{"compound": "Lu6In3PN2", "space_group": "C2/m", "method": "r2SCAN", "crystallographic density D_x [g/cm³]": 9.655, "nearest-neighbor distance averaged over all atoms [Å]": 2.589, "a-axis length [Å]": 6.122, "b-axis length [Å]": 10.61, "lattice constant c [Å]": 7.965, "lattice angle β of the conventional cell [deg]": 104.9}